Within HSE06 ΔSCF on r2SCAN geometries, an In atom (with a share of the trapped electrons; neighbours O at 2.19, 2.21, 2.27 and 2.40 Å; nearest metal Zn at 3.09 Å; 2.66 Å from the defect) at interstitial H (charge -1; as a hydroxyl; nearest metals Ga at 2.3 Å, Ga at 2.4 Å, Zn at 2.4 Å, In at 2.6 Å and Zn at 2.7 Å) in amorphous InGaZnO4 (a-InGaZnO4) (remark: not checked against measurements; a learned potential made the glass; it may ionize in a larger cell; metals trap two of the electrons, and in HSE06 such forms are almost never as stable as charge +1; includes a lasting rearrangement of the glass; without the cell's charged background, about 0.2 eV higher per unit of positive charge) is found to have an In 3d core-level binding energy shift relative to the In average in the defect-free film of -0.88 eV.